We ran r2SCAN+rVV10 on tetragonal NdAgGa3 [I4mm] (remark: 4f moments left out) and found that its magnetic moment is 0.0 μB per atom.